DFT results

r2SCAN and r2SCAN+rVV10 run on MgSr2AsP (space group Cmc21, orthorhombic) finished: frequency of the highest polar LO mode = 358 cm^-1
r2SCAN+U run on Mo2MgO5 (space group Cmcm, orthorhombic) finished: calculated minimum vertical gap between the valence and conduction bands = 1.71 eV
r2SCAN + SOC run on Zn3BeTe4 (space group P-43m), holes finished: thermoelectric power (TEP) at 600 K with doping of 1e+18 per cubic centimetre = 557 μV K⁻¹, thermoelectric power (TEP) at 600 K with doping of 1e+19 per cubic centimetre = 360 μV K⁻¹, thermoelectric power (TEP) at 600 K with doping of 1e+20 per cubic centimetre = 177 μV K⁻¹, thermoelectric power (TEP) at 600 K with doping of 1e+21 per cubic centimetre = 60 μV K⁻¹
r2SCAN run on calcium hydroxychloride (Ca(OH)Cl) (space group P63mc, hexagonal) finished: E_hull = 0.0 meV/atom, cohesion energy = 4.49 eV/atom, crystal density = 2.42 g/cm³
r2SCAN + SOC run on SbTeSe (space group C2/m), holes (remark: The undoped crystal's own electrons and holes change the coefficient by 10 μV/K or more up to 10¹⁹ per cm³ at 300 K, up to 10²⁰ at 600 K and up to 10²⁰ at 900 K, and the second set's often at heavier doping and lower temperature too. Those values, of which some even have their sign reversed, hang on the overlap, and on giving electrons and holes the same relaxation time. r2SCAN can close a real gap. HSE06 gives these bands a gap of 0.21 eV) finished: thermoelectric power (TEP) at 600 K with doping of 1e+18 per cubic centimetre = 8 μV K⁻¹, thermoelectric power (TEP) at 600 K with doping of 1e+19 per cubic centimetre = 32 μV K⁻¹, thermoelectric power (TEP) at 600 K with doping of 1e+20 per cubic centimetre = 173 μV K⁻¹, thermoelectric power (TEP) at 600 K with doping of 1e+21 per cubic centimetre = 113 μV K⁻¹
r2SCAN+rVV10 and r2SCAN run on GaNaTe2 (space group I4/mcm, tetragonal) finished: electron–LO-phonon coupling constant α_e = 0.749, conduction-band polaron binding energy = 14 meV, electron polaron effective mass = 0.25 m_0, hole Fröhlich coupling constant = 1.15, polaronic binding energy of a hole = 22 meV, effective mass of the hole polaron = 0.61 m_0
HSE06 + SOC run on ReO3-type uranium(VI) oxide, mobile holes (h⁺) finished: thermoelectric power (TEP) at 600 K with doping of 1e+18 per cubic centimetre = 603 μV K⁻¹, thermoelectric power (TEP) at 600 K with doping of 1e+19 per cubic centimetre = 406 μV K⁻¹, thermoelectric power (TEP) at 600 K with doping of 1e+20 per cubic centimetre = 215 μV K⁻¹, thermoelectric power (TEP) at 600 K with doping of 1e+21 per cubic centimetre = 71 μV K⁻¹
r2SCAN + SOC run on BiY3O6 (space group Cmc21, orthorhombic) finished: intrinsic S_aa(900 K) = -955 μV K⁻¹, undoped b-axis Seebeck coefficient at 900 K = -804 μV K⁻¹, S_c (undoped, 900 K) = 67 μV K⁻¹
r2SCAN run on SnMgP2 (space group I-42d, tetragonal) (remark: signs depend on the cell's orientation) finished: piezoelectric constant d14 = 2.8 pC/N, piezoelectric constant d36 = 3.3 pC/N
r2SCAN+U run on CaCoTeO6 (space group C2) finished: Ca RMS displacement per axis at 298 K = 0.083 Å, Co RMS displacement per axis at 298 K = 0.062 Å, Te RMS displacement per axis at 298 K = 0.061 Å, O RMS displacement per axis at 298 K = 0.082 Å
r2SCAN run on AlPtHf (space group P-62m, hexagonal) finished: energy below which phonons contribute half of the electrical resistivity at 77 K = 12 meV
r2SCAN+rVV10 run on MnCu2SiTe4 (space group I-42m, tetragonal), for T = 600 K finished: κ_lat = 2.7 W/m·K, k_L (no isotope scattering) = 2.8 W/m·K, lattice contribution to the thermal conductivity with 100 nm grains = 1.6 W/m·K, lattice thermal diffusivity α_L = 1.8 mm²/s, isochoric heat capacity Cv = 1.52 MJ/(m³ K), C_v-weighted anharmonic phonon linewidth as % of frequency = 3.7